{"compound": "Cs4P2S5", "space_group": "Cm", "system": "using the Cs4V2S5 cell parameters", "method": "HSE06", "calculated smallest valence-to-conduction band gap at the same k-point [eV]": 2.892}